Compound & Symmetry & System & Functional & Remark & Energy of formation [eV] \\
\hline
Mg3LaRh8 & Cm & neutral Mg-on-Rh antisite (site 2 of 4), 36-atom cell, from the pure elements & PET-MAD-S 1.6 (machine-learned potential) & - & -0.2 \\
Y6Ge2As3Se & #2 & neutral As-on-Ge antisite, pure-element reservoirs, 36-atom supercell & DFT (r2SCAN) & - & -2.1 \\
Hf6IrSb2 & P31m & neutral Hf vacancy (13-fold site), 27-atom cell, from the pure elements & optB88-vdW & doubtful: it includes the strain energy of another functional's geometry & 2.2 \\
Mg5ZnIn2 & C2/m & neutral In vacancy, 32-atom cell, from the pure elements & DFT (PBEsol) & - & 0.8 \\
lead ruthenium zirconium oxide (PbRu2ZrO6) & #146 & neutral Zr vacancy, pure-element reservoirs, 40-atom supercell & DFT (r2SCAN) & - & 6.8 \\
Ir4CuGa3 intermetallic & #139 & neutral Cu vacancy, pure-element reservoirs, 32-atom supercell & SevenNet-l3i5 (machine-learned potential) & - & 0.8 \\
Cd5Hg2S6Se & #44 & neutral S-on-Hg antisite (next to 4 S), pure-element reservoirs, 28-atom supercell & PET-OMat-S (machine-learned potential) & doubtful: the cell, or its vacuum, may be too small for this result & 1.5 \\
Zr3Co2In3 intermetallic & #157 & neutral N interstitial defect, pure-element reservoirs, 24-atom supercell & DFT (r2SCAN) & - & -1.8 \\
rubidium potassium palladium fluoride (Rb2KPdF6) & #87 & neutral F vacancy (2-fold site), pure-element reservoirs, 30-atom supercell & hybrid DFT (HSE06) & doubtful: it includes the strain energy of another functional's geometry & 2.0 \\
yttrium scandium indium nitride (Y2Sc4InN7) & #44 & neutral N vacancy (site 4 of 7), pure-element reservoirs, 28-atom supercell & hybrid DFT (HSE06) & doubtful: it includes the strain energy of another functional's geometry & 3.9 \\
zirconium indium nitride (Zr3InN) & #63 & neutral In vacancy, pure-element reservoirs, 30-atom supercell & LAK & doubtful: it includes the strain energy of another functional's geometry & 2.6 \\
CuIn2 intermetallic & #142 & neutral Cu-on-In antisite (10-fold site), 24-site supercell, μ_In at the In-rich limit & DFT (r2SCAN) & - & 1.1 \\
Sc4NiIn3 intermetallic & #123 & neutral Sc vacancy (13-fold site), pure-element reservoirs, 32-atom supercell & r2SCAN+rVV10 & doubtful: it includes the strain energy of another functional's geometry & 2.3 \\
MgPt12Ga3 & P4/mmm & neutral Ga vacancy (site 1 of 2), 32-atom cell, from the pure elements & r2SCAN+SOC & doubtful: it includes the strain energy of another functional's geometry & 2.6 \\
calcium indium germanide (Ca3In4Ge2) & #157 & neutral In vacancy (9-fold site), pure-element reservoirs, 27-atom supercell & DFT (r2SCAN) & doubtful & 0.4 \\
chromium palladium telluride (CrPd14Te) & #123 & neutral Te-on-Pd antisite (site 1 of 5), pure-element reservoirs, 32-atom supercell & r2SCAN+rVV10 & - & -0.8 \\